Calculated properties

Task: estimate the rSCAN result for an ultrathin sheet of lead selenide.
Answer: conduction band minimum below the vacuum level 3.03 eV

Task: estimate the DFT-PBE result for monoclinic Nb4AsP3 (C2) (+2.4% [010] uniaxial strain, lateral dimensions fixed).
Answer: average nearest-neighbor distance 2.568 Å, minimum first-shell distance around P 2.556 Å and longest P–X distance (X = first-shell neighbor) 2.601 Å

Task: estimate the DFT-r2SCAN result for an ultrathin sheet of yttrium chloride (both in-plane lattice constants changed by +1.5%).
Answer: E_strain 0.717 meV/atom and mean normal membrane stress (tension positive) 0.391 N/m

Q: What does revPBE+U give for cubic erbium rhodium carbide ErRh3C (Pm-3m)?
A: The density of states within about 0.2 eV of the Fermi energy is 0.168 states/eV per atom, the spin polarization near the Fermi level is 0.58 % and the max. atomic spin moment ms is 2.973 Bohr magnetons.

Q: What does DFT-PBE give for β-quartz silica (+1.5% biaxial strain parallel to (10-10))?
A: The effective mass of electrons is 2.76 m₀.
When SiO2 (amorphous) is measured, the electron mass is 0.5 m_e (film, tunnelling effective mass, thermally grown thin oxide, Fowler-Nordheim tunnelling).

Q: What does DFT-PBE give for trigonal lead germanide PbGe7 (P3m1)?
A: The ρ_calc is 5.700 g/cm³, the average nearest-neighbor distance is 2.535 Å, the lattice parameter along the a axis is 4.167 Å, the lattice parameter c is 13.87 Å and the Pb-site bond length averaged over the 4 nearest neighbours is 2.697 Å.

Q: What does PBE+D3(BJ) give for monoclinic vanadium platinum sulfide VPtS4 (C2/m) (keeping the VPtSe4 lattice)?
A: The average nearest-neighbor distance is 2.422 Å and the S-site bond length averaged over the 3 nearest neighbours is 2.426 Å.

Q: What does PBE+D3(BJ) give for trigonal VMoS2Te2 (P3m1)?
A: The magnetic moment is 0.12 μB per atom.

Task: estimate the DFT-PBEsol result for rhombohedral Na2NbPO6 (R32).
Answer: calculated minimum direct band gap 2.430 eV

Task: estimate the SCAN result for rhombohedral scandium indium aluminum nitride Sc2InAlN4 (R-3m) (under uniaxial strain of +1% in the [0001] direction).
Answer: calculated minimum direct band gap 2.498 eV

Q: What does DFT-PBEsol give for Li3InN2 (I41/amd) (remark: without LO-TO splitting)?
A: The highest Γ-point phonon frequency is 915 cm⁻¹.

Task: estimate the DFT (LDA) result for Ge7Sn (P3m1).
Answer: ρ_calc 5.515 g/cm³, average nearest-neighbor distance 2.462 Å, lattice parameter along the a axis 4.045 Å, lattice parameter c 13.32 Å and Sn-site bond length averaged over the 4 nearest neighbours 2.558 Å

Task: estimate the DFT-PBE result for trigonal cobalt nickel arsenide CoNiAs2 (P-3m1).
Answer: calculated energy gap 0.00 eV

Q: What does DFT-PBE give for hexagonal intermetallic BaLi2 (P6/mmm) (keeping the BaAu2 lattice)?
A: The density of states within about 0.2 eV of the Fermi energy is 0.729 states/eV per atom, the mean carrier speed at the Fermi energy is 3.886 10⁵ m/s, the polarization-averaged intraband plasma energy is 3.492 eV, the ab-plane unscreened plasma frequency is 3.756 eV, the Drude plasma energy ħω_p along the c axis is 2.893 eV and the ⟨ρλ⟩ (orientational average) is 17.77 10⁻¹⁶ Ω m².

Q: What does DFT-PBEsol give for BaCuZrO4 (I4mm)?
A: The cell volume per atom is 13.3 Å3/atom.

Task: estimate the DFT-PBE result for hexagonal intermetallic Ba3Cr8Bi4 (P6_3mc).
Answer: magnetic moment 0.60 μB per atom